Simulation summary

At the LAK on r²SCAN geometries level, a Zn atom (neighbours O at 1.98, 1.99, 2.02 and 2.09 Å; H at 1.77 Å; nearest metal In at 2.97 Å; 1.77 Å from the defect) at interstitial H (charge 0; as H on metal; nearest metals Zn at 1.8 Å, Ga at 2.1 Å, Ga at 2.4 Å, Ga at 2.6 Å and Ga at 3.3 Å) in amorphous InGaZnO4 generated with a cooling rate of 3 K/ps (remark: a learned potential made the glass; the structure isn't a minimum in HSE06; the isotropic part lacks core polarization; this form is never the stable one in HSE06) shows a ⁶⁷Zn isotropic hyperfine parameter A_iso of -40.4 MHz, a ⁶⁷Zn hyperfine principal value (smallest in magnitude) of -23.3 MHz, a ⁶⁷Zn hyperfine principal value (intermediate in magnitude) of -46.6 MHz and a zinc-67 principal hyperfine parameter A of largest magnitude of -51.2 MHz.
At the DFT (r2SCAN) level, a Zn atom (neighbours O at 1.91, 1.95, 2.20 and 2.27 Å; nearest metal Zn at 3.15 Å; 2.1 Å from the defect) at an O vacancy (charge +1; the missing O was bonded to 4 Zn; nearest metals Zn at 1.7 Å, Zn at 2.1 Å, Zn at 2.1 Å, Zn at 2.6 Å and Zn at 3.2 Å) in amorphous gallium zinc oxide with an atomic Ga:Zn ratio of 1:2 (remark: not checked against measurements; a learned potential made the glass; the isotropic part lacks core polarization; this form is never the stable one in HSE06) shows a ⁶⁷Zn isotropic hyperfine parameter A_iso of 126 MHz, a ⁶⁷Zn hyperfine principal value (smallest in magnitude) of 121 MHz, a ⁶⁷Zn hyperfine principal value (intermediate in magnitude) of 122 MHz and a zinc-67 principal hyperfine parameter A of largest magnitude of 135 MHz.
At the LAK on r²SCAN geometries level, a Zn atom (neighbours O at 1.87, 1.95, 1.96 and 2.01 Å; nearest metal Zn at 2.88 Å; 2.41 Å from the defect) at an O vacancy (charge +1; the missing O was bonded to 4 Zn; nearest metals Zn at 1.8 Å, Zn at 1.9 Å, Zn at 2.4 Å, Zn at 3.0 Å and Zn at 3.1 Å) in amorphous gallium zinc oxide with an atomic Ga:Zn ratio of 1:5 (remark: not checked against measurements; a learned potential made the glass; the isotropic part lacks core polarization; this form is never the stable one in HSE06) shows a ⁶⁷Zn isotropic hyperfine parameter A_iso of -8.5 MHz, a ⁶⁷Zn hyperfine principal value (smallest in magnitude) of -7.6 MHz, a ⁶⁷Zn hyperfine principal value (intermediate in magnitude) of -8.3 MHz and a zinc-67 principal hyperfine parameter A of largest magnitude of -9.5 MHz.
At the HSE06 on r²SCAN geometries level, a Zn atom (neighbours O at 1.88, 1.93 and 2.04 Å; H at 1.74 Å; nearest metal Zn at 2.96 Å; 1.74 Å from the defect) at interstitial H (charge 0; as H on metal; nearest metals Zn at 1.7 Å, Zn at 1.7 Å, Ga at 2.8 Å, Zn at 2.8 Å and Zn at 3.1 Å) in amorphous phase of In-Ga-Zn-O with 1:3:6 cation stoichiometry (remark: a learned potential made the glass; the structure isn't a minimum in HSE06; the isotropic part lacks core polarization; this form is never the stable one in HSE06) shows a ⁶⁷Zn isotropic hyperfine parameter A_iso of -74.7 MHz, a ⁶⁷Zn hyperfine principal value (smallest in magnitude) of -62.1 MHz, a ⁶⁷Zn hyperfine principal value (intermediate in magnitude) of -69.8 MHz and a zinc-67 principal hyperfine parameter A of largest magnitude of -92.2 MHz.
According to HSE06 on r²SCAN geometries, a Zn atom (neighbours O at 1.90, 1.98 and 1.99 Å; nearest metal Zn at 2.91 Å; 1.93 Å from the defect) with the most spin in its sphere at an O vacancy (charge +1; the missing O was bonded to 1 Ga and 2 Zn; nearest metals Ga at 1.6 Å, Zn at 1.9 Å, Zn at 1.9 Å, Zn at 3.4 Å and Zn at 3.5 Å) in amorphous gallium zinc oxide with an atomic Ga:Zn ratio of 1:1 (remark: not checked against measurements; a learned potential made the glass; the isotropic part lacks core polarization; this form is never the stable one in HSE06) has a ⁶⁷Zn isotropic hyperfine parameter A_iso of 244 MHz, a ⁶⁷Zn hyperfine principal value (smallest in magnitude) of 233 MHz, a ⁶⁷Zn hyperfine principal value (intermediate in magnitude) of 237 MHz and a zinc-67 principal hyperfine parameter A of largest magnitude of 263 MHz.